Computed values

With r²SCAN+U, we obtain for Ba2 Cu3 Gd1 O6 [P4/mmm] a maximum zone-center phonon frequency without the nonanalytic correction of 631 cm^-1, a strongest IR peak intensity normalized to the sum of all IR intensities of 25 %, an integrated intensity of the strongest infrared band of 1781 km/mol per formula unit and a volume-normalised total infrared band strength of 39.96 km/mol per Å³.

With r²SCAN, we obtain for As1 Ge1 La2 [Cmcm] a shear modulus μ of 38 GPa and a Young's modulus (Y) of 95 GPa.

Calculations on Al1 Bi1 Cd1 Te1 [R3m] with AMSET without the carriers' screening of phonons (r²SCAN's bands fitted to HSE06's, with spin-orbit coupling) yield a polar optical phonon scattering rate of electrons in the pure crystal at 900 K of 23.6 per ps.

Calculations on Cu1 Pr2 Rh2 [C2/c] with r²SCAN yield a shear modulus μ of 26 GPa and a Young's modulus (Y) of 71 GPa.

With r²SCAN, we obtain for Ga1 O2 Tl1 [Ima2] a heat of formation of -1.57 eV atom⁻¹.

With HSE, we obtain for ordered Sr₀.₅Ca₀.₅O₂ [C2] a computed minimum vertical gap between the valence and conduction bands of 5.63 eV.

Calculations on A15 Mo₃Ge with r²SCAN yield a width of the energy window where the principal components of Re ε differ in sign of 0.00 eV, a chroma C* of 2, a lightness index L* of 81.2, an a* value of -1, a b* value of -2 and a lowest plasma energy ħω_p over all polarisations of 5.81 eV.

With r²SCAN, we obtain for calcium metagermanate perovskite [Pnma] a D_calc of 5.15 g/cm3, an energy relative to competing phases of 65 meV atom⁻¹ and an atomisation energy per atom of 5.37 eV atom⁻¹. Measurements on CaGeO3 (Pnma) find a density of 5.17 g/cm³ (perovskite).

Calculations on Cr2 Fe15 Sm2 [R3̄m] with r²SCAN+DMFT at 600 K with a fixed double counting (remark: 4f levels left out) yield a DMFT-calculated visible light transmission (VLT) through a 10 nm metal layer of 18 %, an energy gap of the paramagnetic phase in the DMFT optical-response calculation of 0.0 eV, a ∫σ_DMFT(ω)dω/∫σ_band(ω)dω for ħω below 0.5 eV of 81 %, an optical absorption coefficient α at λ = 5000 nm (DMFT) of 32.7 per μm, a 5000 nm optical reflectivity within DMFT of 86 % and a flat-surface solar absorptivity calculated by DMFT of 31.9 %.

Calculations on Nd6 O12 Ru1 [R3̄] with r²SCAN (remark: 4f moments left out; the magnetic order is undecided) yield a magnetic moment per atom of 0.11 Bohr magnetons per atom.

With Boltzmann equation in r²SCAN+U, we obtain for β-chromium phosphate a relative contribution of phonon coherences to the lattice thermal conductivity at 300 K (BTE, r2SCAN+U) of 0.70 % and an average frequency-normalised phonon broadening at 300 K from r2SCAN+U Boltzmann transport calculations of 0.66 %.

With PBEsol against the same mixture relaxed again, we obtain for Ge2 In1 Ni3 [P6/mmm] (compare: mixture) a ΔE vs. competing-phase mixture (PBEsol) of -6 meV atom⁻¹.